First-principles data

crystal  case  theory  remark  result
on Ir(100), the step BHOC(CH₃)(CHC(CH₃)(O))(a) → acac(a) + BH(a)  acac: acetylacetonate  harmonic transition-state theory on r2SCAN+rVV10//rev-vdW-DF2  the same calculation in rev-vdW-DF2 missed its lab check on barriers  log10 k_f(200 °C) in s⁻¹ 5.8; log10 k_f(300 °C) in s⁻¹ 7.0; log10 k_f(400 °C) in s⁻¹ 7.9; log10 of the reverse rate constant in s⁻¹ at 300 °C, per site at unit coverages 2.2
reaction SiH3N(CH3)2* → SiH2N(CH3)2* + H* on Si-terminated PtSi(011) (axes b < a < c) precovered with 3.8 N(CH3)2 per nm²  periodic surface cell of 1.58 square nanometres  harmonic transition-state theory on r2SCAN+rVV10//rev-vdW-DF2  the same calculation in rev-vdW-DF2 missed its lab check on clean surfaces' barriers; may be too fast, as any rise to the separated fragments isn't counted  log10 k_f(200 °C) in s⁻¹ 10.2; log10 k_f(300 °C) in s⁻¹ 10.6; log10 k_f(400 °C) in s⁻¹ 10.9
reaction Ru(acac)3* + H* → Ru(acac)2* + Hacac* on Al-terminated RuAl(100) precovered with 11.2 H per nm²  1.61 nm² cell, Hacac: acetylacetone (enol), acac: acetylacetonate  harmonic transition-state theory on r2SCAN+rVV10//rev-vdW-DF2  the same calculation in rev-vdW-DF2 missed its lab check on clean surfaces' barriers; the barrier may be far too high, as the path may not begin at the reactant's lowest pose; a lower path, on which other bonds change too, may exist; only an estimate, as no saddle converged; may be too fast, as any rise to the separated fragments isn't counted  log₁₀(k_1/s⁻¹), forward step, per site with θ = 1 for each adsorbed reactant, T = 200 °C -13.1; log₁₀(k_1/s⁻¹), forward step, per site with θ = 1 for each adsorbed reactant, T = 300 °C -8.5; log₁₀(k_1/s⁻¹), forward step, per site with θ = 1 for each adsorbed reactant, T = 400 °C -5.3
the reaction MoCp2Cl2* → MoCp2Cl* + Cl* on Mo(110) precovered with 3.4 C2H5 per nm²  1.75 nm² cell  harmonic transition-state theory on r2SCAN+rVV10//rev-vdW-DF2  the same calculation in rev-vdW-DF2 missed its lab check on clean surfaces' barriers; an adsorbed state may be short-lived; it may split as it lands; may be too fast, as any rise to the separated fragments isn't counted  log10 k_f(200 °C) in s⁻¹ 8.6; log10 k_f(300 °C) in s⁻¹ 9.3; log10 k_f(400 °C) in s⁻¹ 9.7
reaction NiCp(NO)* → Ni(cyclo[CCHCHCHCH])(NO)* + H* on Ni-terminated δ-Ni2Si(100) (axes b < a < c) precovered with 3.8 Cl per nm²  periodic surface cell of 1.05 square nanometres  harmonic transition-state theory on RPBE//rev-vdW-DF2  the layer rearranges into a higher form than its reference, and a lower one may exist; an adsorbate's ring lies on the surface, and has nearly left its metal; no saddle was found on the path; may be too fast, as any rise to the separated fragments isn't counted  log10 k_f(200 °C) in s⁻¹ -2.2; log10 k_f(300 °C) in s⁻¹ 0.6; log10 k_f(400 °C) in s⁻¹ 2.6
dissociation of adsorbed MoI₄ into adsorbed MoI₃ and I on the Cl-covered, Si-terminated Mo₃Si(110) surface (7.4 Cl nm⁻²)  periodic surface cell of 1.35 square nanometres  harmonic transition-state theory on r2SCAN+rVV10//rev-vdW-DF2  the same calculation in rev-vdW-DF2 missed its lab check on clean surfaces' barriers; the layer rearranges into a higher form than its reference, and a lower one may exist; may be too fast, as any rise to the separated fragments isn't counted  log10 k_f(200 °C) in s⁻¹ 9.7; log10 k_f(300 °C) in s⁻¹ 10.2; log10 k_f(400 °C) in s⁻¹ 10.5
elementary step RuCl₂(CO)₃* → RuCl₂(CO)₂* + CO* over Ru(0001) in the presence of 3.9 preadsorbed C₂H₅ species per nm²  periodic surface cell of 1.02 square nanometres  harmonic transition-state theory on RPBE//rev-vdW-DF2  may be too fast, as any rise to the separated fragments isn't counted  log10 k_f(200 °C) in s⁻¹ 5.8; log10 k_f(300 °C) in s⁻¹ 7.0; log10 k_f(400 °C) in s⁻¹ 7.9; log10 of the reactive uptake coefficient at 300 °C, excluding site blocking by the layer -1.0
the reaction CH3CHCH2N(CH3)CH3* → CH3CHCHN(CH3)CH3* + H* on Al/Cu-terminated θ-CuAl2(101)  -  harmonic transition-state theory on r2SCAN+rVV10//rev-vdW-DF2  the same calculation in rev-vdW-DF2 missed its lab check on barriers  log10 k_f(200 °C) in s⁻¹ 4.8; log10 k_f(300 °C) in s⁻¹ 6.5; log10 k_f(400 °C) in s⁻¹ 7.7; log10 of the reverse rate constant in s⁻¹ at 300 °C, per site at unit coverages 7.2
cleavage of SiH₄* into SiH₃* and H* on the (111) face of rhodium predosed with 2.5 Me-amd per square nanometre  1.57 nm² cell, Me-amd: N,N'-dimethylacetamidinate  harmonic transition-state theory on rev-vdW-DF2  this method missed its lab check on clean surfaces' barriers; it may split as it lands; the path may rise further; only an estimate, as no saddle converged  log10 k_f(200 °C) in s⁻¹ 10.4; log10 k_f(300 °C) in s⁻¹ 10.6; log10 k_f(400 °C) in s⁻¹ 10.7
the reaction SiCl4* → SiCl3* + Cl* on Si-terminated TaSi2(10-12) precovered with 15.7 F per nm²  1.53 nm² cell  harmonic transition-state theory on rev-vdW-DF2  this method missed its lab check on clean surfaces' barriers; the surface itself rearranges; the layer rearranges into a lower form than its reference; the layer has a lower arrangement that the search missed; the barrier may be far too high, as the path may not begin at the reactant's lowest pose; counts from the reactant's rearranged layer; the top may be too high, as its layer is in a higher form than the reactant's; the search may have missed a lower arrangement of the layer; may include a further rebuilding of the surface; may be too fast, as any rise to the separated fragments isn't counted  log10 k_f(200 °C) in s⁻¹ -10.1; log10 k_f(300 °C) in s⁻¹ -6.3; log10 k_f(400 °C) in s⁻¹ -3.6
dissociation of adsorbed Mo(NH₃)P(PF₃)₂ into adsorbed Mo(NH₃)(PF₃)₂ and P on Mo/N-terminated β-Mo₂N(001)  -  harmonic transition-state theory on r2SCAN+rVV10//rev-vdW-DF2  the same calculation in rev-vdW-DF2 missed its lab check on barriers; only an estimate, as no saddle converged  log10 k_f(200 °C) in s⁻¹ 10.9; log10 k_f(300 °C) in s⁻¹ 11.1; log10 k_f(400 °C) in s⁻¹ 11.3; log10 of the reverse rate constant in s⁻¹ at 300 °C, per site at unit coverages 12.0
adsorbed CH₃CNCH₃ → adsorbed CH₃NCCH₂ + adsorbed H on η2-CuAl(001) with Al/Cu termination, lattice axes labelled so that b < c < a  -  harmonic transition-state theory on r2SCAN+rVV10//rev-vdW-DF2  the same calculation in rev-vdW-DF2 missed its lab check on barriers  log10 k_f(200 °C) in s⁻¹ 0.4; log10 k_f(300 °C) in s⁻¹ 2.4; log10 k_f(400 °C) in s⁻¹ 3.9; log10 of the reverse rate constant in s⁻¹ at 300 °C, per site at unit coverages 4.1
surface reaction SiH₂F_ads → SiHF_ads + H_ads on single-crystal Pt(111)  -  harmonic transition-state theory on rev-vdW-DF2  this method missed its lab check on barriers; the saddle is mainly another motion than the bond's breaking  log10 k_f(200 °C) in s⁻¹ 12.1; log10 k_f(300 °C) in s⁻¹ 12.1; log10 k_f(400 °C) in s⁻¹ 12.1; log10 of the reverse rate constant in s⁻¹ at 300 °C, per site at unit coverages 2.4
reaction Ni(CO)₄* → Ni(CO)₃* + CO* on Al/Ni-terminated NiAl(110) precovered with 4.3 CO per nm²  periodic surface cell of 0.94 square nanometres  harmonic transition-state theory on r2SCAN+rVV10//rev-vdW-DF2  the same calculation in rev-vdW-DF2 missed its lab check on clean surfaces' barriers; an adsorbed state may be short-lived; it may split as it lands; may be too fast, as any rise to the separated fragments isn't counted  log10 k_f(200 °C) in s⁻¹ 12.4; log10 k_f(300 °C) in s⁻¹ 12.4; log10 k_f(400 °C) in s⁻¹ 12.3
reaction Ni(tmeda)* → Ni(CH3N(CH2)CH2CH2N(CH3)CH3)* + H* on Al-terminated Ni2Al3(10-11)  tmeda: tetramethylethylenediamine  harmonic transition-state theory on rev-vdW-DF2  this method missed its lab check on barriers  log10 k_f(200 °C) in s⁻¹ -0.3; log10 k_f(300 °C) in s⁻¹ 2.0; log10 k_f(400 °C) in s⁻¹ 3.6; log10 of the reverse rate constant in s⁻¹ at 300 °C, per site at unit coverages -1.5
AlCl₂* → AlCl* + Cl* on the Al-terminated D0₂₃ ZrAl₃(110) surface  -  harmonic transition-state theory on r2SCAN+rVV10//rev-vdW-DF2  the same calculation in rev-vdW-DF2 missed its lab check on barriers  log10 k_f(200 °C) in s⁻¹ 9.6; log10 k_f(300 °C) in s⁻¹ 10.2; log10 k_f(400 °C) in s⁻¹ 10.6; log10 of the reverse rate constant in s⁻¹ at 300 °C, per site at unit coverages 10.3
bond scission in SiBrCl₃* yielding SiBrCl₂* + Cl* on Si-terminated HfSi(210) (axes chosen so that b < c < a)  -  harmonic transition-state theory on optB88-vdW//rev-vdW-DF2  the same calculation in rev-vdW-DF2 missed its lab check on barriers  log10 k_f(200 °C) in s⁻¹ 8.7; log10 k_f(300 °C) in s⁻¹ 9.3; log10 k_f(400 °C) in s⁻¹ 9.8; log10 of the reverse rate constant in s⁻¹ at 300 °C, per site at unit coverages -11.4; log10 of the reactive sticking coefficient at 300 °C -0.5
surface reaction CH₂ICH_ads → CH₂CH_ads + I_ads on single-crystal W(110)  -  harmonic transition-state theory on rev-vdW-DF2  this method missed its lab check on barriers; the saddle is mainly another motion than the bond's breaking  log10 k_f(200 °C) in s⁻¹ 12.1; log10 k_f(300 °C) in s⁻¹ 12.1; log10 k_f(400 °C) in s⁻¹ 12.1; log10 of the reverse rate constant in s⁻¹ at 300 °C, per site at unit coverages -9.5
the reaction SiCl4* → SiCl3* + Cl* on Si-terminated NiSi2(111) precovered with 13.0 Si per nm²  1.15 nm² cell  harmonic transition-state theory on RPBE//rev-vdW-DF2  the saddle is mainly another motion than the bond's breaking; the reactant is unbound in this method, so this means little  log10 k_f(200 °C) in s⁻¹ 3.2; log10 k_f(300 °C) in s⁻¹ 4.8; log10 k_f(400 °C) in s⁻¹ 5.9
Si₃H₈* scission to SiH₃SiH₂SiH₂* + H* on Si-terminated CoSi₂ (111) precovered by 3.4 C5H4Et (EtCp) nm⁻²  periodic surface cell of 1.49 square nanometres  harmonic transition-state theory on RPBE//rev-vdW-DF2  the layer has a lower arrangement that the search missed; the barrier may be too high, as the path starts above the reactants' lowest state; the reactant is unbound in this method, so this means little  log10 k_f(200 °C) in s⁻¹ -14.9; log10 k_f(300 °C) in s⁻¹ -10.4; log10 k_f(400 °C) in s⁻¹ -7.2
surface reaction IrCl(CO)₃(ads) → Ir(CO)₃(ads) + Cl(ads) on Al/Ir-terminated IrAl(110) with 15.6 Ir adatoms per nm²  periodic surface cell of 1.02 square nanometres  harmonic transition-state theory on optB88-vdW//rev-vdW-DF2  the same calculation in rev-vdW-DF2 missed its lab check on clean surfaces' barriers; it may split as it lands; may be too fast, as any rise to the separated fragments isn't counted  log10 k_f(200 °C) in s⁻¹ 11.7; log10 k_f(300 °C) in s⁻¹ 11.9; log10 k_f(400 °C) in s⁻¹ 12.0
reaction Ti(CH3CH(CH3)O)4* → Ti(CH3CH(CH3)O)3* + CH3CH(CH3)O* on Si-terminated C54-TiSi2(111) precovered with 7.7 CH3 per nm²  periodic surface cell of 1.82 square nanometres  harmonic transition-state theory on rev-vdW-DF2  this method missed its lab check on clean surfaces' barriers; the surface itself rearranges; an adsorbed state may be short-lived; the layer rearranges into a higher form than its reference, and a lower one may exist; a lower path, on which other bonds change too, may exist; may be too fast, as any rise to the separated fragments isn't counted  log10 k_f(200 °C) in s⁻¹ -20.6; log10 k_f(300 °C) in s⁻¹ -15.4; log10 k_f(400 °C) in s⁻¹ -11.7
the reaction MoI4* + SiCl3* → MoI3* + SiCl3I* on Mo/Si-terminated tetragonal MoSi2(110)  -  harmonic transition-state theory on r2SCAN+rVV10//rev-vdW-DF2  the same calculation in rev-vdW-DF2 missed its lab check on barriers  log₁₀(k_1/s⁻¹), forward step, per site with θ = 1 for each adsorbed reactant, T = 200 °C 2.9; log₁₀(k_1/s⁻¹), forward step, per site with θ = 1 for each adsorbed reactant, T = 300 °C 4.8; log₁₀(k_1/s⁻¹), forward step, per site with θ = 1 for each adsorbed reactant, T = 400 °C 6.2; log10 of the reverse rate constant in s⁻¹ at 300 °C, per site at unit coverages 13.1
reaction Zr(CH3O)(MeCp)2(CH3)* + H* → Zr(CH3O)(MeCp)2* + CH4* on Si-terminated ZrSi2(021) (axes c < a < b)  -  harmonic transition-state theory on rev-vdW-DF2  this method missed its lab check on barriers; the saddle is only one stage's, and another may be higher; DFT didn't follow the whole path  log₁₀(k_1/s⁻¹), forward step, per site with θ = 1 for each adsorbed reactant, T = 200 °C -3.2; log₁₀(k_1/s⁻¹), forward step, per site with θ = 1 for each adsorbed reactant, T = 300 °C -0.2; log₁₀(k_1/s⁻¹), forward step, per site with θ = 1 for each adsorbed reactant, T = 400 °C 1.8; log10 of the reverse rate constant in s⁻¹ at 300 °C, per site at unit coverages -5.0
HI* to H* + I* step over Si-terminated NbSi₂(101̄2) pre-covered by F at 7.8 per nm²  periodic surface cell of 1.53 square nanometres  harmonic transition-state theory on rev-vdW-DF2  this method missed its lab check on clean surfaces' barriers; the surface itself rearranges; the layer rearranges into a lower form than its reference; the layer has a lower arrangement that the search missed; the barrier may be too high, as the path starts above the reactants' lowest state; counts from the reactant's rearranged layer; the top may be too high, as its layer is in a higher form than the reactant's  log10 k_f(200 °C) in s⁻¹ 5.2; log10 k_f(300 °C) in s⁻¹ 6.6; log10 k_f(400 °C) in s⁻¹ 7.5
reaction Sc(MeCp)3* → Sc(MeCp)2* + (MeCp)* on Al/Sc-terminated Al3Sc(111) precovered with 3.4 C2H5 per nm²  periodic surface cell of 2.03 square nanometres  harmonic transition-state theory on RPBE//rev-vdW-DF2  the surface itself rearranges; the layer rearranges into a higher form than its reference, and a lower one may exist; the barrier may be too high, as the path starts above the reactants' lowest state; only an estimate, as no saddle converged; may be too fast, as any rise to the separated fragments isn't counted; the reactant is unbound in this method, so this means little  log10 k_f(200 °C) in s⁻¹ -8.7; log10 k_f(300 °C) in s⁻¹ -5.0; log10 k_f(400 °C) in s⁻¹ -2.4